{"formula": "Pd3CaSi2", "sg": "C2/m, monoclinic", "xc": "r2SCAN", "calculated band gap [eV]": 0.00}
{"formula": "Nb8Pr7SrO32", "sg": "C2, monoclinic", "xc": "r2SCAN", "formation energy [eV/atom]": -3.31}
{"formula": "Bi3Ba6O2", "sg": "I4/mmm, tetragonal", "xc": "r²SCAN+rVV10", "density [g/cm³]": 6.16, "energy above competing phases [meV/atom]": 63, "cohesive energy [eV/atom]": 4.18, "states at Fermi level [per eV per atom]": 0.54}
{"formula": "Th5C4F(101) slab", "sg": "C2/m, monoclinic", "xc": "r2SCAN", "work function [eV]": 2.27}
{"formula": "Co3Ni8", "sg": "C2/m", "xc": "r2SCAN", "bulk modulus [GPa]": 221}
{"formula": "IrScGe(100) slab", "sg": "Pnma, orthorhombic", "xc": "r2SCAN", "surface energy [J/m2]": 1.81}
{"formula": "ErNbN2", "sg": "R-3m", "xc": "r2SCAN", "volume [Å³/atom]": 12.0}
{"formula": "Gd2Mo2O7", "sg": "Fd-3m", "case": "(110) surface", "xc": "r2SCAN", "surface energy [J/m2]": 1.38}